DFT results

According to PBEsol, Ca substituting for Zn (CaZn) in ZnInGaO4 (space group R3m, #160) (ordered host, defect in charge state 0) (remark: its small supercell probably lowers the symmetry) has an on-site force constant of Ca (softest direction) of 11.4 eV/Å², an on-site force constant of Ca (intermediate direction) of 11.4 eV/Å² and an on-site force constant of Ca (stiffest direction) of 14.6 eV/Å².
At the LDA level, Zn and Si co-doped wurtzite AlN (16.7% and 16.7% of cation sites, respectively) ((0001) thin film under -1% biaxial strain, one quasirandom Al32Zn8Si8N48 supercell) (remark: not checked against measurements) shows a lattice constant a of 3.048 Å and a lattice constant c of 4.996 Å.
At the optB88-vdW//r2SCAN+rVV10 level, the reaction Ru(chd)(CO)3 → RuC8H7O2* + H* + CO* (in which further bonds part too; Ru(chd)(CO)3 = tricarbonyl(1,3-cyclohexadiene)ruthenium) on pristine Cu(111) (0.88 nm² supercell) (remark: r2SCAN+rVV10 missed its lab check on barriers; a lower, reacted state exists) shows an activation barrier (from the adsorbed state) of 1.34 eV.
According to ωB97M-V//ωB97X-D3(BJ), gaseous CoCp(CO)(PH3) (name: carbonyl(cyclopentadienyl)(phosphine)cobalt) (remark: not checked against measurements; the double hybrid and the other functionals disagree) has a vertical ionization energy of 6.56 eV and an adiabatic ionization energy of 6.13 eV.
According to r2SCAN + Boltzmann transport with a constant mean free path, YZn5 (space group P6/mmm, #191) (relaxed using the r2SCAN functional) (remark: this method missed its lab check) has an ordinary weak-field Hall coefficient at 295 K (negative if electron-like) (field along a) of 1.94 ×10⁻¹⁰ m³/C, an ordinary weak-field Hall coefficient at 295 K (negative if electron-like) (field along c) of 2.28 ×10⁻¹⁰ m³/C and an ordinary weak-field Hall coefficient at 295 K (negative if electron-like) (averaged over directions) of 2.05 ×10⁻¹⁰ m³/C.
According to RPBE//rev-vdW-DF2, the reaction MoO2I2* → MoO2I* + I* on Mo(110) (remark: it probably has a faster way to split) has an activation barrier from the adsorbed reactant of 0.33 eV and an energy of the transition state relative to the gas-phase reactant of -3.69 eV.
According to r2SCAN+rVV10, the reaction Si3H8(g) + H* → SiH3* + Si2H6(g) (exchange with a surface group; the molecule's Si atom gives one of its own H atoms to the leaving group, and takes the surface's) at a surface Si atom on H-covered Si0.75Ge0.25(001) 2×1 surface, epitaxially strained by −1.0% to match Si (2.36 nm² surface cell) (remark: not checked against measurements; one random arrangement of the alloy) has an activation barrier (from the adsorbed state) of 1.97 eV, a transition-state energy (relative to the separated reactants) of 1.54 eV, a reverse barrier (from the adsorbed products) of 2.02 eV and an overall barrier (largest rise from any state to a later one, desorption included) of 1.97 eV.
According to HSE06, the Ga–P complex (GaSi–PSi) in low quartz (SiO2) (charge -1, spin 1/2, about C1 symmetry, nucleus: O with 1 Si at 1.61 Å and 1 P at 1.69 Å, 1.69 Å from the atom with the most spin) (remark: this charge is never the stable one) has an isotropic ¹⁷O hyperfine coupling a of -151 MHz, an axial ¹⁷O hyperfine coupling b (A∥ = a + 2b) of -28.0 MHz, a quadrupole coupling eQVzz/h of ¹⁷O of -6.05 MHz, a field-gradient asymmetry η of 0.48, a net spin on the atom (in its Voronoi cell) of 0.174 electrons and a net s spin on the atom (in its PAW sphere) of 0.017 electrons.
At the harmonic transition-state theory on RPBE//rev-vdW-DF2 level, the surface step MoOCl4* + H* ⟶ MoOCl3* + HCl* on tetragonal MoSi2(112) terminated by Si (remark: the surface itself rearranges; further bonds break past the saddle) shows a log10 of the forward rate constant in s⁻¹ (200 °C, per site at unit coverages) of -6.8, a log10 of the forward rate constant in s⁻¹ (300 °C, per site at unit coverages) of -3.1, a log10 of the forward rate constant in s⁻¹ (400 °C, per site at unit coverages) of -0.6 and a log10 of the backward rate constant in s⁻¹ (300 °C, per site at unit coverages) of 1.3.
According to r²SCAN, Mg and Ge co-doped wurtzite GaN (16.7% and 16.7% of cation sites, respectively) (zero stress, single Ga32Mg8Ge8N48 SQS, monodomain state) (remark: not checked against measurements) has a piezoelectric constant e33 of 0.81 C/m², a piezoelectric constant e31 of -0.41 C/m², a piezoelectric constant e15 of -0.28 C/m² and a piezoelectric constant e31,f of a clamped film of -0.63 C/m².
According to r2SCAN+rVV10, C on S's site in free-standing monolayer GeS (puckered) (remark: an unsure charge correction; such values missed their lab check) has a transition level above valence band (+2/+1) of -0.96 eV, a transition level below conduction band (+2/+1) of 2.94 eV and a transition level relative to the vacuum level (+2/+1) of -6.30 eV.
At the r2SCAN-D4/SMD//B3LYP-D4 with no outer waters level, the aqueous conversion of [Bi(C6H5N3)(H2O)8]³⁺ (tricapped trigonal prismatic, singlet, ligand bound by 1 ring N, protonated at ring N) to [Bi(C6H5N3)(H2O)7]³⁺ (square antiprismatic, singlet, ligand bound by 1 ring N, protonated at ring N) (balanced by liquid water; ligand, in any protonation state: benzotriazole) (remark: not checked against measurements) shows a standard Gibbs energy change at 25 °C of -2.0 kJ/mol.
At the HSE06 (relaxed in HSE06) level, an O vacancy in amorphous In-Ga oxide (In:Ga = 2:1) (mean over samples) (remark: a learned potential made the glass; not checked against measurements; the RPA puts such levels lower in energy; some of its traps are shallow in r2SCAN, and may ionise in a larger cell) shows a transition level below conduction band (+2/0, between each charge's most stable site) of -0.47 eV.
At the rev-vdW-DF2//r2SCAN+rVV10 level, the reaction MoF6 → MoF5* + F* on amorphous WO3 with 4.1 OH/nm² (model of the native oxide on W) (1.46 nm² supercell) (remark: r2SCAN+rVV10 missed its lab check on barriers; from a constrained structure, not a true saddle; one patch of a glass that a learned potential made) shows a transition-state energy (relative to the separated reactants) of -0.53 eV.
At the r2SCAN-D4//ωB97X-D3(BJ) level, F⁻ production by DEA to gas-phase SiFClBr2 with SiClBr2 as the neutral fragment (remark: not checked against measurements) shows a thermochemical threshold energy at 0 K of 3.00 eV.
At the r2SCAN-D4/SMD//B3LYP-D4 level, the aqueous cleavage of the Si-Ge bond of SiH(GeH3)(OH)-GeH3 (a cluster model of SiGe) by HF2⁻ (3 further explicit waters, etchant at 1 mol/L, associative path) (remark: this method missed its lab check; in ωB97M-V/SMD it lies below a neighboring minimum, so is no barrier from that side) shows a Gibbs energy of the fourth transition state relative to the separated reactants (H transfer, 25 °C) of 18.0 kJ/mol.